1. LaCl₃ (101̄0), reaction La(HCOO)3* → La vacancy + La(HCOO)3(g) at a top La atom (originally bonded to 8 Cl), simulation cell with a 1.96 nm² cross-section parallel to the surface: rev-vdW-DF2//r2SCAN+rVV10 (remark: not checked against measurements) energy to desorb the etch product 4.49 eV
2. GaF₃(011̄2) with a single GaF₃ unit added, reaction Ga(NMe2)3* → Ga(NMe2)3(g) at the added Ga atom (originally bonded to 6 F), simulation cell with a 2.01 nm² cross-section parallel to the surface: r2SCAN+rVV10 (remark: not checked against measurements) energy to desorb the etch product 4.18 eV
3. fluorinated (1̄11)-oriented slab of monoclinic ZrO₂ with 18.0 × 10¹⁴ fluorine atoms per cm², reaction Zr(HCOO)3* + F* → Zr vacancy + ZrF(HCOO)3(g) at a top Zr atom (originally bonded to 6 F; already out on the surface, 6.4 Å from its lattice site), rebuilt surface geometry, in-plane cell area 1.33 nm²: ωB97M-V//r2SCAN+rVV10 (remark: not checked against measurements; includes a rearrangement of the surface; the surface has many rebuilt forms, and lower ones may exist; the surface is metastable, as it has a lower form) energy to desorb the etch product 3.95 eV